Simulation summary

inverse spinel Cd2SnO4 in Imma
functional: DFT-PBEsol
lattice constant a: 6.417 Å
lattice constant b: 6.488 Å
lattice constant c: 9.458 Å

monoclinic Bi1 S2 Se2 Ta1 in Cm
functional: PBE+D3(BJ)
lattice constant a: 12.21 Å
lattice constant b: 3.585 Å
lattice constant c: 6.639 Å
density: 7.082 g/cm³
mean distance to the nearest neighbour: 2.545 Å
β of the conventional cell: 99.20 °